First-principles data

## Ge(111):H, reaction SnCl2(g) + H* → SnHCl2* (insertion in a surface bond) at a surface Ge atom, 1.25 nm² cell
r²SCAN+rVV10 results
d(Sn–Ge) at the TS (bond formed): 2.74 Å
d(Sn–H) at the TS (bond formed): 1.89 Å
TS bond length of the Ge–H bond that is cleaved: 2.15 Å
lower bound on the imaginary frequency of the transition state: 243 cm⁻¹